Calculated properties

With DFT-HSE06, we obtain for gold incorporated on the silicon sublattice in zinc-blende Ge0.5Si0.5 (space group F-43m) (remark: further charges may be stable) a donor level (+/0) above Ev of 0.31 eV, a donor level (+/0) below Ec of 0.79 eV, an acceptor level (0/-) above Ev of 0.58 eV and an acceptor level (0/-) below Ec of 0.52 eV.
Calculations on BiCuO2 (space group P21/m) with r2SCAN+rVV10 yield a root-mean-square displacement of oxygen atoms along a at 298 K of 0.091 Å, an O rms displacement from equilibrium along b, ⟨u_b²⟩^(1/2), at 298 K of 0.105 Å and a square root of the c-axis mean-square displacement (MSD) of O at 298 K of 0.102 Å.